When stannite HgCu2SiTe4 (I-42m) is calculated with DFT-HSE06, the theoretical widest gap near the Fermi level is 0.938 eV and the theoretical gap between filled and empty levels is 0.938 eV.
When a Sb substitutional on As (site 2 of 5) in monoclinic BeAs2 (beryllium arsenide) (C2/c) (1 of 16 replaced) is calculated with evGW0@r2SCAN, the theoretical widest gap near the Fermi level is 0.999 eV and the theoretical gap between filled and empty levels is 0.999 eV.